First-principles data

formula  symmetry  method  real part of the dielectric function at 633 nm  ε2 at 633 nm
Hf2FePt  P4/mmm  r²SCAN  2.5  17
NbSn5  Pmma  r²SCAN  -2.3  42
La2Ag3Ga  Imm2  r²SCAN  -5.3  14
HfNiGe2  P4/nmm  r²SCAN  -5.0  19
NiPtSi  Pnma  r²SCAN  -8.8  15
Cu5Si  Cm  r²SCAN  -15  17
ErIrGa  Pnma  r²SCAN  -0.25  18
SrAl2Sn2  I4/mmm  r²SCAN  9.9  21
SmPdP  P63/mmc  r²SCAN  7.9  18
Sr2Pd6Si  R-3m  r²SCAN  -2.0  17
Sc6Ir5Cu  Cmmm  r²SCAN  -6.7  13
Sc3Ir4Al  Pmmm  r²SCAN  -3.3  15
Pd3CuAg2  Cmmm  r²SCAN  -8.3  15
PdInBi  F-43m  r²SCAN  -12  25
CaNi2Zn3  P6/mmm  r²SCAN  -5.7  13
Ca2Au6Ga  P-3m1  r²SCAN  -17  15